| compound | case | method | remark | ¹⁷O quadrupolar coupling constant C_Q [MHz] |
|---|---|---|---|---|
| a-InGaZnO4 | O atom (bonded to 3 In; 2.94 Å from the defect) at an O vacancy holding one H (charge +1; as H on metal; the missing O was bonded to 3 In and 1 Zn; nearest metals Zn at 1.8 Å, In at 2.1 Å, In at 2.4 Å, In at 2.5 Å and Ga at 3.6 Å) | LAK on r2SCAN geometries | such values missed their lab check; a learned potential made the glass | 4.61 |